Simulation summary

HSE06 predicts that tetragonal La2Ni3MnSi4 [#115] has a net magnetic moment of 0.4 μB per atom.
r2SCAN predicts that tetragonal La2Ni3IrGe4 [#99] has a density of states within about 0.4 eV of the Fermi level of 0.637 states/eV per atom.
SevenNet-l3i5 (machine-learned potential) gives rhombohedral La3SeO3 [#148] an elastic constant C44 of 36.65 GPa and a Poisson's ratio (Hill average) of 0.299.
r2SCAN+SOC gives a neutral tin self-interstitial in trigonal Au2CuSn3 [#149] (36 atoms/cell) a density of states within about 0.4 eV of the Fermi level of 0.341 states/eV per atom.